compound  case  functional  remark  initial-state chemical shift of the germanium 2p binding energy for one atom 2.4 Å from the centre of the defect, referenced to the perfect lattice [eV]  initial-state chemical shift of the germanium 2p binding energy for one atom 2.7 Å from the centre of the defect, referenced to the perfect lattice [eV]  initial-state Ge 2p core-level binding-energy shift relative to the perfect crystal, averaged over 2 atoms 2.9 Å from the defect center [eV]  initial-state Ge 2p core-level binding-energy shift relative to the perfect crystal, averaged over 2 atoms 3.7 Å from the defect center [eV]  initial-state chemical shift of the germanium 2p binding energy for one atom 3.8 Å from the centre of the defect, referenced to the perfect lattice [eV]  initial-state Ge 2p core-level binding-energy shift relative to the perfect crystal, averaged over 2 atoms 3.9 Å from the defect center [eV]
germanium-I  indium-hydrogen pair (In(Ge)–H(i)), using measured cell parameters, net charge 0  r²SCAN  such values missed their lab check; one k-point can split like atoms by about 0.3 eV  0.02  -0.39  -0.39  0.03  0.11  -0.02